When copper tin telluride (Cu2SnTe3) in No. 44 is calculated with r²SCAN, intrinsic part, bands filled at 300 K, the σ_SH (r2SCAN, spin ∥ spin current) is 84 ħ/e S/cm and the spin Hall conductivity (r2SCAN) is 71 ħ/e S/cm.
When TiTa3B4 in Pmm2 is calculated with r²SCAN, intrinsic part, bands filled at 300 K, the σ_SH (r2SCAN, spin ∥ spin current) is 239 ħ/e S/cm and the spin Hall conductivity (r2SCAN) is -775 ħ/e S/cm.